mono-H-terminated Si(100)-(2×1) (one H bonded to each dimer atom), etch step (*Si)2(*SiH)SiH + H2O(g) → (*Si)2(*SiH)Si(OH) + H2(g) (H2O replacing H), A = 1.18 nm² per surface cell by RPBE//r2SCAN+rVV10 (remark: not checked against measurements) → adsorption energy of the reactant in the initial state, negative when bound 0.11 eV, ΔE_rxn (separated reactants → separated products) -0.39 eV, ΔE_rxn (separated reactants → adsorbed products, before desorption) -0.31 eV, E_des of the gaseous product -0.08 eV
(101) surface of α-cristobalite SiO2 with 4.9 fluorine atoms per square nanometer, etch step (*O)SiF3 + H(g) → *OH + SiF3(g) (H• breaking the last Si-O back bond, from the O side; once the site has reacted with 2 HF), 1.63 nm² slab model by HSE06-D3(BJ)//r2SCAN+rVV10 with a ωB97M-V cluster correction (remark: not checked against measurements) → energy of adsorption before reaction (negative = favourable) 0.01 eV, ΔE (separated reactants → separated products) 1.10 eV, ΔE (separated reactants → adsorbed products) 0.58 eV